Calculated properties

* gas-phase dissociative electron attachment e⁻ + Mn(MeCp)(CO) → Mn(MeCp)⁻ + CO: r2SCAN-D4//ωB97X-D3(BJ) (remark: not checked against measurements) thermochemical onset at 0 K 0.80 eV
* the gas-phase dissociative electron attachment e⁻ + RhHF2 → RhF2⁻ + H: PBE0-D3(BJ)//ωB97X-D3(BJ) (remark: not checked against measurements) thermochemical onset at 0 K -0.40 eV
* formation of the loosely bound complex GaBr2(C2H4)⁻ and a free Br atom by DEA to GaBr3(C2H4) in the gas phase: B2GP-PLYP-D3(BJ)//ωB97X-D3(BJ) (remark: not checked against measurements) thermochemical onset at 0 K 0.69 eV
* gas-phase dissociative electron attachment e⁻ + InMe(SiMe3) → In(SiMe3)⁻ + CH3: r2SCAN-D4//ωB97X-D3(BJ) (remark: not checked against measurements) thermochemical onset at 0 K 0.66 eV
* gas-phase dissociative ionization e⁻ + InHMe → InH⁺ + CH3 + 2 e⁻: r2SCAN-D4//ωB97X-D3(BJ) (remark: not checked against measurements) thermochemical onset at 0 K 8.99 eV
* gas-phase dissociative ionization e⁻ + Ge(dmamp) → Ge + dmamp⁺ (rearranged) + 2 e⁻, dmamp: 1-dimethylamino-2-methyl-2-propoxo: PBE0-D3(BJ)//ωB97X-D3(BJ) (remark: not checked against measurements; an atom's spin-orbit lowering may be too small) thermochemical onset at 0 K 9.00 eV
* gas-phase dissociative electron attachment e⁻ + MoCl5(NHMe) → MoCl5⁻ + NHMe: ωB97M-V//ωB97X-D3(BJ) (remark: not checked against measurements; far from the other functionals) thermochemical onset at 0 K -3.19 eV
* dissociative electron attachment to gas-phase RuOBr3 yielding Br⁻ and RuOBr2: CCSD(T)//ωB97X-D3(BJ) (remark: not checked against measurements; some of this molecule's thresholds have a large triples correction; a ground state's spin is unsure; spin-contaminated) thermochemical onset at 0 K -1.41 eV
* the gas-phase dissociative ionization e⁻ + SiF(OMe)2 → SiF(OMe) + OCH3⁺ (rearranged) + 2 e⁻: ωB97M-V//ωB97X-D3(BJ) (remark: not checked against measurements) thermochemical onset at 0 K 9.75 eV
* the gas-phase dissociative electron attachment e⁻ + YOBr → YO⁻ + Br: ωB97M-V//ωB97X-D3(BJ) (remark: not checked against measurements) thermochemical onset at 0 K 2.80 eV
* the gas-phase dissociative electron attachment e⁻ + TiCl(NH2) → Ti(NH2)⁻ + Cl: B2GP-PLYP-D3(BJ)//ωB97X-D3(BJ) (remark: not checked against measurements) thermochemical onset at 0 K 4.42 eV
* formation of the loosely bound complex GaH2(OH2)⁻ and a free H atom by DEA to GaH3(OH2) in the gas phase: r2SCAN-D4//ωB97X-D3(BJ) (remark: not checked against measurements) thermochemical onset at 0 K 2.18 eV
* gas-phase DI process e⁻ + AlCl3(C2H4) → 2e⁻ + AlCl3⁺ + C2H4: ωB97M-V//ωB97X-D3(BJ) (remark: not checked against measurements) thermochemical onset at 0 K 11.96 eV
* gas-phase ion-pair formation e⁻ + SH(NEtMe) → SH⁻ + NEtMe⁺ (rearranged) + e⁻: B2GP-PLYP-D3(BJ)//ωB97X-D3(BJ) (remark: not checked against measurements) thermochemical onset at 0 K 5.42 eV
* gas-phase dissociative electron attachment e⁻ + Ir(hfac)(cod) → Ir(cod) + hfac⁻, cod: 1,5-cyclooctadiene, hfac: hexafluoroacetylacetonato: B2GP-PLYP-D3(BJ)//ωB97X-D3(BJ) (remark: not checked against measurements) thermochemical onset at 0 K 1.55 eV
* dissociative electron attachment to gas-phase C6F12O yielding CF3CFC(O)CF(CF3)2⁻ + F, parent molecule: perfluoro(2-methyl-3-pentanone): r2SCAN-D4//ωB97X-D3(BJ) (remark: not checked against measurements) thermochemical onset at 0 K 1.04 eV
* gas-phase dissociative ionization e⁻ + IrMeCl3 → IrCl3⁺ + CH3 + 2 e⁻: B2GP-PLYP-D3(BJ)//ωB97X-D3(BJ) (remark: not checked against measurements; a ground state's spin is unsure) thermochemical onset at 0 K 11.60 eV
* gas-phase dissociative ionization e⁻ + SiCl3(NHMe) → SiCl3 + NHMe⁺ (rearranged) + 2 e⁻: ωB97M-V//ωB97X-D3(BJ) (remark: not checked against measurements) thermochemical onset at 0 K 10.44 eV
* the gas-phase dissociative ionization e⁻ + Rh(PF3)2 → Rh(PF3)⁺ + PF3 + 2 e⁻: PBE0-D3(BJ)//ωB97X-D3(BJ) (remark: not checked against measurements) thermochemical onset at 0 K 9.30 eV
* the gas-phase dissociative ionization e⁻ + As(OH)2 → As(OH) + OH⁺ + 2 e⁻: ωB97M-V//ωB97X-D3(BJ) (remark: not checked against measurements) thermochemical onset at 0 K 16.52 eV
* gas-phase dissociative ionization e⁻ + SiMe3(acac) → SiMe2(acac)⁺ + CH3 + 2 e⁻, acac: acetylacetonato: r2SCAN-D4//ωB97X-D3(BJ) (remark: not checked against measurements) thermochemical onset at 0 K 7.03 eV
* the gas-phase dissociative ionization e⁻ + V(NMe2)2 → V(NMe2) + NMe2⁺ + 2 e⁻: PBE0-D3(BJ)//ωB97X-D3(BJ) (remark: not checked against measurements; a ground state's spin is unsure; the ion is taken intact, though it has a lower isomer) thermochemical onset at 0 K 11.75 eV
* dissociative electron attachment to gas-phase NHF yielding H⁻ and NF: r2SCAN-D4//ωB97X-D3(BJ) (remark: not checked against measurements) thermochemical onset at 0 K 2.38 eV
* Cl⁻ + TaCl2(OH)⁺ ion-pair channel of gas-phase TaCl3(OH) under electron impact: ωB97M-V//ωB97X-D3(BJ) (remark: not checked against measurements) thermochemical onset at 0 K 7.88 eV